Computed values

* Au2AgAl [No. 65], keeping the Au2AgZn lattice: DFT (r2SCAN) density of states within about 0.2 eV of the Fermi energy 0.297 states/eV per atom, average Fermi velocity 9.645 10⁵ m/s, Drude plasma energy ħω_p averaged over directions 7.659 eV, direction-averaged resistivity scaling figure of merit (ρ0λ) 10.09 10⁻¹⁶ Ω m²